First-principles data

Within r²SCAN, Pd substituting for Pt in PtZn7 (space group Fm-3m) (12.5% Pd) is found to have a unit-cell edge length a of 7.647 Å, a mean dopant-site bond length (CN = 12) of 2.704 Å and a relative change in volume per atom of 0.013 %.
Within PBEsol, S-site Se (SeS) in B1 PuS (1 in 16) is found to have a unit-cell edge length a of 5.525 Å, a mean dopant-site bond length (CN = 6) of 2.824 Å and a relative change in volume per atom of 0.976 %.